Simulation summary

Compound & Symmetry & Functional & Magnetization M [μ_B/atom] \\
\hline
Lu2Zn17 & R-3m & DFT-PBE & 0.00 \\